Computed values

## ilmenite iron titanium trioxide (R-3)
DFT-PBE results
formation energy: -2.20 eV/atom
lab value: formation enthalpy = -1231.9 kJ/mol (ilmenite, 298 K, internally consistent dataset, optimised value)